Simulation summary

Q: What does r2SCAN+rVV10 give for the (001) surface of AgIn5Te8 (P-42m) (ending in half a plane of Ag over 2 Te, from the bulk band edges)?
A: The conduction band minimum below the vacuum level is 4.51 eV.

Task: estimate the HSE result for PbSn<sub>3</sub>Te<sub>4</sub>(010) (Cmmm, no. 65) (top layer Sn<sub>2</sub>Te<sub>2</sub>, then PbSnTe<sub>2</sub>, from the bulk band edges).
Answer: conduction band minimum below the vacuum level 3.80 eV

Q: What does HSE give for LuCu<sub>2</sub>O<sub>4</sub>(211) (I4<sub>1</sub>/a, no. 88) (top layer O, then LuO<sub>2</sub>, from the bulk band edges)?
A: The conduction band minimum below the vacuum level is 4.76 eV.

Q: What does r²SCAN give for BiNiTeO<sub>6</sub>(10-10) (P-31c, no. 163) (top layer Ni (out of NiTe), then 2 O, 2 O, Te (out of NiTe) and Bi<sub>2</sub>O<sub>4</sub>, from the bulk band edges)?
A: The conduction band minimum below the vacuum level is 5.93 eV.